r2SCAN gives a free-standing (0001) nanofilm (thickness 1.3 nm) of TaN (tantalum nitride) [P-6m2, hexagonal] (thickness 9 atomic layers, two Ta-terminated surfaces, plus an ordered top-side H adlayer, areal density 6.7 at./nm², T = 300 K, I ∥ [11-20]) (remark: not checked against measurements; a slightly lower magnetic state may exist) a ballistic Landauer conductance per width of 4.82 G₀/nm, a ballistic conductance normalised to cross-sectional area of 0.287 ×10¹⁵ S/m², a (G_bal/A)/(G_bal/A)_bulk of 8.03 and a (σ/τ)/(σ/τ)_bulk at equal constant τ of 6.52. HSE06 gives K on Mg's site in MgZn7Se8 [F-43m] (an ordered alloy) (remark: a charge may not be stable; not checked against measurements) a zero-phonon line for electron capture in charge state 0 of 1.81 eV, a structural relaxation energy after a defect of charge 0 captures an electron of 0.28 eV, a mean phonon energy E_ph for capture of an electron by the 0 charge state of 18 meV, a lower-bound estimate of the Huang–Rhys parameter S for electron trapping in charge state 0 of 15.1, a classical nonradiative multiphonon (NMP) barrier for electron capture in charge state 0 of 2.12 eV and a luminescence band maximum for radiative capture of an electron by the defect with charge 0 of 1.53 eV. r²SCAN+rVV10 gives the etch step (*O)3SiCl + HF(g) + H2O(g) → (*O)2SiClF + *OH + H2O(g) (HF breaking the Si-O back bond, with H2O as the proton's relay) on (101) face of low cristobalite (SiO2) bearing 4.9 Cl atoms per nm² (supercell cross-section 1.63 nm²) (remark: not checked against measurements) an energy of co-adsorption of both molecules prior to reaction (exothermic negative) of -0.88 eV, a reaction energy from separated reactants to separated products of 0.48 eV and an energy of the separated products relative to the separated reactants for the best site found of -0.40 eV. HSE06 on r²SCAN geometries predicts that a Zn atom (bonded to 4 O; 3.81 Å from the defect) at an O vacancy (charge +2; the missing O was bonded to 1 Ga and 3 Zn; nearest metals Zn at 2.3 Å, Zn at 2.5 Å, Zn at 2.6 Å, Ga at 2.8 Å and Zn at 3.2 Å) in amorphous In-Ga-Zn-O (In:Ga:Zn = 1:3:6) (remark: such values missed their lab check; a learned potential made the glass; includes a lasting rearrangement of the glass) has a QCC C_Q for Zn-67 of -24.9 MHz. RPBE//r²SCAN+rVV10 predicts that the reaction Sc(C2H5)2* + F* + Zn(C2H5)2(g) → Sc(C2H5)3* + ZnF(C2H5)(g) at a top Sc atom (originally bonded to 5 F) on ScF3(100) slab at its fivefold-coordinated site (1.62 nm^2 surface supercell) (remark: not checked against measurements; includes a rearrangement of the surface) has an energy change on ligand uptake of 2.48 eV. r²SCAN+rVV10 predicts that a surface Si atom (bonded to 3 Si, and to Si of the adsorbate; 0.3 Å below the adsorbate-free surface's top heavy atom; one of 3 alike) beside the adsorbed product of the step SiCl3* → SiCl2* + Cl* (earlier: Si2Cl6 dissociates at its bond to SiCl3; SiCl3 = trichlorosilyl) on p(2×2) asymmetric-dimer reconstruction of clean Si(100) (areal coverage of 0.85 per square nanometer) (remark: the product may have lower forms) has a lower end of the Si–Si bond-length range of 2.35 Å, a maximum Si–Si bond length of 2.42 Å and a d(Si–Si) to the adsorbate of 2.36 Å. RPBE-D3(0) on r²SCAN+rVV10 geometries gives one C atom on free-standing graphene with a Stone-Wales defect (remark: barely checked against measurements) an atomic binding energy at the strongest binding site (free-atom reference, exothermic positive) of 5.84 eV. r²SCAN+rVV10 predicts that polar orthorhombic (Pca21) ZrO2 with Y on 12.5% of the cation sites, Si on 6.25% of the cation sites and compensating vacancies on 3.12% of the O sites (stress-free, one quasi-random Zr26Y4Si2O62 cell) (remark: not checked against measurements) has an orientationally averaged ε_∞ of 4.76. HSE06 gives (Ca, Ta) co-doped monoclinic HfO2 (P21/c) with 3.12% Ca and 6.25% Ta on the cation sites (no applied stress, one SQS realization with cell contents Hf29Ta2CaO64) a one third of the trace of the static dielectric tensor at fixed strain of 17.5, a smallest principal static relative permittivity, strain-clamped of 14.6, an ε_2^S (static, ε_1^S ≤ ε_2^S ≤ ε_3^S, principal values) of 18.1 and a greatest principal value of the static relative permittivity tensor at zero strain change of 19.9. HSE06 ΔSCF on r²SCAN+rVV10 geometries predicts that an F atom (in C5HF6O2; bonded to C; one of 6 alike) of reacted hexafluoroacetylacetone (enol) (split into C5HF6O2 (on In) and H (on O)) on hydroxylated bixbyite In2O3(111), with 3.4 bridging OH per nm² (coverage 0.56 per nm²) (remark: its lab check passed, but had no case like this; other products may be lower) has a F 1s core ionization energy (relative to the vacuum level of the surface with no adsorbate, calibrated using one experimental peak) of 692.61 eV. r²SCAN-D4/SMD//B3LYP-D4 gives the aqueous cleavage of the Zr-O bond of Zr(OH)3-OZr(OH)3 (a cluster model of ZrO2) by H3PO4 (4 further explicit waters, etchant at 1 mol/L, a path on which the metal first binds the new group) (remark: this method missed its lab check; the change with temperature is unreliable; a lower path may exist; the metal has fewer neighbors than in many solids, so may react far more easily than its film; the metal may hold too few waters; ωB97M-V's barriers on metals are below measured ones; forms with a further bridge, which can be much lower, were left out) a base-10 logarithm of the per-bond Eyring rate in s⁻¹ at 80 °C and an etchant concentration of 1 mol L⁻¹ of 4.5 and a base-10 logarithm of the per-bond Eyring rate in s⁻¹ at 160 °C and an etchant concentration of 1 mol L⁻¹ of 6.0. r2SCAN predicts that an O atom (bonded to 1 In, 1 Ga and 1 Zn; 2.62 Å from the defect) at interstitial H (charge +1; as a hydroxyl; nearest metals In at 2.3 Å, In at 2.5 Å, In at 2.6 Å, Zn at 2.7 Å and In at 2.8 Å) in amorphous In-Ga-Zn-O (In:Ga:Zn = 3:2:1) (remark: not checked against measurements; a learned potential made the glass; without the cell's charged background, about 0.2 eV higher per unit of positive charge; with the core hole its sign may differ) has an initial-state ΔBE(O 1s) vs. the O mean in the defect-free film of -0.13 eV and a change in the atom's initial-state O 1s binding energy on introducing the defect of 0.07 eV. PBEsol on HSE06 geometries gives the Mg-Fe pair (Mg_{Ga}–Fe_{Ga}) in wurtzite gallium nitride (charge 0, spin 2, about Cs symmetry, nucleus: Ga with 4 N at 1.94 to 1.99 Å, 3.18 Å from the atom with the most spin, mean of 2 alike) a C_Q(⁶⁹Ga) of 13.6 MHz and a net spin within the atom's Voronoi cell of 0.009 electrons. r2SCAN predicts that Cr substituting for Si in Ni2Si (dinickel silicide) [Pnma, orthorhombic] (element-rich limits at μ_i = μ_i(pure element) or where a vacancy formation energy reaches zero, other compounds neglected) (remark: not checked against measurements) has a Cr impurity formation energy in the Ni-rich limit, referenced to bulk Cr of 0.44 eV and a Cr impurity formation energy in the Si-rich limit, referenced to bulk Cr of 2.02 eV. HSE06 gives Sn substituting for Ta in ferroelectric lithium tantalate [R3c, rhombohedral] (using elemental reference phases for the atomic chemical potentials) (remark: a hybrid suits this metal reservoir poorly; not checked against measurements) a charge-state +1 formation energy (E_F at the VB maximum) of 6.07 eV. r2SCAN predicts that the H-Mg pair (H_{i}–Mg_{Si}) in beta-silicon nitride (μ_tot(q = 0) = 1 μB, μ_tot(q = -1) = 0 μB, q = 0 in a metastable atomic configuration) (remark: depends on the cell's size) has a total mass-weighted distortion ΔQ (0/-1) of 0.30 amu^½ Å and a largest atomic displacement between the 0 and -1 charge states of 0.03 Å. r²SCAN+rVV10 gives a lone P ad-atom on Pt(100) a shortest adatom–Pt bond length at the saddle point of the hop with the lowest activation energy of 2.17 Å, a perpendicular height at the transition state for the most favourable hop, referenced to the clean surface's highest atom of 1.71 Å, a Bader charge at the saddle point of the lowest-barrier hop of 0.53 e and a magnitude of the adatom's Hirshfeld spin moment at the transition state of the lowest-barrier hop of 0.00 Bohr magnetons. PBEsol ΔSCF on r²SCAN+rVV10 geometries predicts that a Cl atom (in ClTi; bonded to Ti) of the adsorbed product of the step O-H* + (O)2TiCl2* → (O)3TiCl* + HCl (earlier: TiCl4 binds at O-H and loses Cl as HCl, then the grafted group loses Cl as HCl to another O-H) on hydroxylated (0001) surface of α-Al2O3 with a bridging OH density of 15.3 nm⁻² (areal coverage of 0.73 per square nanometer) (remark: not checked against measurements; the product may have lower forms) has a chemical shift ΔE_b of the chlorine 2p3/2 binding energy relative to chlorine bonded to titanium in TiCl4 vapour of -3.12 eV. HSE06 on r²SCAN geometries predicts that an O atom (bonded to 2 Ga and 2 Zn; 3.71 Å from the defect) at interstitial H (charge +1; as a hydroxyl; nearest metals Zn at 2.3 Å, Ga at 2.4 Å, Zn at 2.5 Å, Ga at 2.7 Å and Ga at 3.2 Å) in amorphous Ga-Zn-O with Ga:Zn = 2:1 (remark: such values missed their lab check; a learned potential made the glass; includes a lasting rearrangement of the glass) has a ¹⁷O quadrupole coupling C_Q (eQV_zz/h) of 3.15 MHz. harmonic transition-state theory on RPBE//rev-vdW-DF2 predicts that Hf(NH)F3(a) → Hf(NH)F2(a) + F(a) on HfN(100)-Hf/N has a log10 of the forward rate constant in s⁻¹ at 200 °C of 1.9, a log10 of the forward rate constant in s⁻¹ at 300 °C of 4.0, a log10 of the forward rate constant in s⁻¹ at 400 °C of 5.4 and a log10 of the backward rate constant in site⁻¹ s⁻¹ at 300 °C and unit coverages of 5.1. r²SCAN-D4/SMD//B3LYP-D4 gives the breaking of the Sc-N bond in a cluster model of ScN, ScCl2(H2O)-NHSc(OH)2(H2O), by HF with H3O⁺ participation in the aqueous phase (explicit solvation by 3 extra waters, 1 molar etchant in preassociated form, bond from metal to entering group formed first) (remark: this method missed its lab check; no saddle was found, so a constrained structure stands in for it; a structure keeps a stray imaginary mode; includes the metal's uptake of water; the metal may hold too few waters; forms with a further bridge, which can be much lower, were left out) a G_rel(TS2) at 25 °C (Sc–N bond rupture, isolated reactants = 0) of -120.9 kJ/mol. r²SCAN on HSE06 geometries predicts that Ga on As's site next to interstitial H in zinc-blende GaAs [F-43m] (charge 0, spin 1/2, about Cs symmetry, nucleus: As with 4 Ga at 2.43 to 2.46 Å, 3.87 Å from the atom with the most spin) (remark: the isotropic part lacks core polarization; in a test radical the isotropic part was over 25% off the all-electron value) has an A_iso(⁷⁵As) of 47.8 MHz and an axial component T of the As-75 hyperfine tensor (A∥ = a_iso + 2T) of 23.2 MHz. LAK on r²SCAN geometries gives a Ga atom (bonded to 4 O; 2.66 Å from the defect) at an O vacancy (charge +2; the missing O was bonded to 3 Ga; nearest metals Ga at 2.4 Å, Ga at 2.5 Å, Ga at 2.7 Å, Ga at 3.1 Å and Ga at 3.7 Å) in amorphous Ga2O3 (remark: such values missed their lab check; a learned potential made the glass; includes a lasting rearrangement of the glass) a quadrupole interaction constant C_Q of the ⁷¹Ga nucleus of -13.7 MHz. r2SCAN predicts that an O vacancy with 2 N in place of 2 O beside it near the interface of monoclinic HfO2(001) on amorphous SiO2 (0.7 Å inside the m-HfO2 layer, measured from interface 1) (remark: one site in one model; a metastable level in HSE06; a nearby site is lower; a lower state of another sort isn't counted; the same calculation in HSE06 missed its lab check) has a Fermi level above the monoclinic HfO2 VBM at which charge states +3 and +2 have equal formation energy of 0.41 eV and a Fermi level above the monoclinic HfO2 VBM at which charge states +2 and +1 have equal formation energy of 1.30 eV. r2SCAN gives interstitial Cl in Al3Ni2 [P-3m1, trigonal] (another low-energy site, Cl takes the site of one Ni and kicks it out, Cl with 4 Al neighbors and 0.69 Å from the nearest ideal Ni site, host Ni off-lattice) a d_min(Cl-Al) of 2.12 Å. rev-vdW-DF2 gives the reaction Rh(cod)(Cp)* → Rh(cyclo[CCHCHCHCH])(cod)* + H* on Rh(211) precovered with 11.2 H per nm² (1.78 nm² cell, cod: 1,5-cyclooctadiene) (remark: this method missed its lab check on clean surfaces' barriers; an adsorbate's ring lies on the surface, and has nearly left its metal) a transition-state energy relative to the adsorbed reactant of 1.15 eV. PBEsol predicts that randomly distributed substitutional Mo on Si sites in MoSi2 (molybdenum disilicide) [I4/mmm, tetragonal] (starting from ferromagnetic order, with defects on 9% of silicon positions, or 5.8 out of 100 sites in the crystal) (remark: run without spin, though such a defect may be magnetic; relaxed without spin) has a density of states at the Fermi level of 0.26 states/(eV atom). PW6B95-D3(BJ)//ωB97X-D3(BJ) predicts that the gas-phase oxidative addition Cu(hfac) + CH3CH2I → Cu(C2H5)(hfac)I (hfac: hexafluoroacetylacetonate) (remark: the same calculation in ωB97M-V missed its lab check on activation energies; backside and radical paths weren't searched) has a ΔH‡(298 K) relative to separated reactants on the singlet surface of -44.2 kJ/mol. r2SCAN gives an O atom (bonded to 3 Ga; 2.57 Å from the defect) at interstitial H (charge -1; as H on metal; nearest metals Ga at 1.6 Å, In at 2.1 Å, Ga at 3.0 Å, Ga at 3.0 Å and Ga at 3.3 Å) in amorphous In-Ga-O with In:Ga = 1:5 (remark: not checked against measurements; a learned potential made the glass; usually not the lowest form at this charge; without the cell's charged background, about 0.2 eV higher per unit of positive charge; with the core hole its sign may differ) an initial-state ΔBE(O 1s) vs. the O mean in the defect-free film of 0.11 eV and a change in the atom's initial-state O 1s binding energy on introducing the defect of -0.49 eV. r²SCAN ΔSCF on r²SCAN+rVV10 geometries predicts that a C atom (bonded to 3 H and C; one of 3 alike) of intact adsorbed (3-aminopropyl)triethoxysilane on O(2×2)/Ru(0001) surface with hcp-site O at 1/4 ML coverage (areal coverage of 0.57 per square nanometer) (remark: its lab check passed, but had no case like this; the hole is probably overscreened in this small cell; a charge-transfer final state, so the main line may lie higher) has a C 1s binding energy (referenced to the Fermi level, calibrated to one measured line) of 286.09 eV. transition-state theory on rev-vdW-DF2//r²SCAN+rVV10 predicts that the etch step (*Ge)SiF3 → *GeF + SiF2(g) (SiF2 leaving) on Ge(111), with one H on each top Ge atom (1.25 nm² cell) (remark: r2SCAN+rVV10 missed its lab check on barriers; the products lie above the transition state; the saddle may be that of another motion) has a barrier-crossing rate constant at 25 °C, expressed as log10(k/s⁻¹) of -26.9, a barrier-crossing rate constant at 250 °C, expressed as log10(k/s⁻¹) of -9.2 and a barrier-crossing rate constant at 600 °C, expressed as log10(k/s⁻¹) of 0.3. TASK predicts that O_i point defect near the interface of a-ZrO2 on a-SiO2 (located 0.4 Å inside the amorphous ZrO2 layer from interface 1, coordinated by 1 O + 1 Zr at charge +2 and by 1 Si + 1 Zr at charge -2) (remark: one site in one model; a metastable level in HSE06; the glass itself may hold the carrier; includes a wider rearrangement of the stack; not converged with the cell's size; the same calculation in HSE06 missed its lab check) has a +1/-2 CTL referenced to the VBM of amorphous ZrO2 of 0.74 eV, a 0/-1 CTL referenced to the VBM of amorphous ZrO2 of 0.83 eV and a -1/-2 CTL referenced to the VBM of amorphous ZrO2 of 0.50 eV.